DFT results

PBEsol predicts that RuSi (P213) (on the lattice of CoSi) has a bulk modulus B of 572 GPa.
PBE+D3(BJ) gives LiAgCl2 (R-3m) (-2% uniaxial strain along [0001]) an atomic volume of 18.7 Å^3/atom.
r²SCAN predicts that VTa₃Ti₄C₈ (C2/m) (+2.4% [001] uniaxial strain, lateral dimensions fixed) has an average distance from each atom to its closest neighbor of 2.178 Å, a minimum distance from Ta to its nearest neighbors of 2.203 Å and a longest Ta bond length in the first coordination shell of 2.227 Å.
r²SCAN gives Ni₂IrCoSi₈ (R3̄m) a DOS within ~0.4 eV of E_F of 0.182 states/eV per atom.
HSE06 gives NbScSr₂O₆ (P4/mmm) a calculated E_gap of 1.89 eV.
PBE gives InIr (Pm-3m) a calculated E_gap of 0.00 eV.
GW (G0W0@PBE) gives TaScO₄ (Cmmm) ((001) in-plane biaxial strain of -3.6%) a calculated minimum direct band gap of 4.106 eV.
PBE gives Ge₃Si₃N₈ (R3) (under uniaxial strain of -0.5% in the [0001] direction) (remark: doubtful) a harmonic mean of the directional hole effective masses of 1.450 m_0.